First-principles data

Formula  System  Functional  Remark  BE(C 1s) relative to the Fermi edge with single-line experimental calibration [eV]
clean C54-TiSi2(001)  C atom (bonded to O and Mo; one of 3 alike) of intact adsorbed Mo(CO)6, coverage 0.64 per nm²  RPBE ΔSCF on r2SCAN+rVV10 geometries  its lab check passed, but had no case like this; the thin slab distorts; the surface is metastable, as it has a lower form; at best metastable, as a reacted form is lower  285.90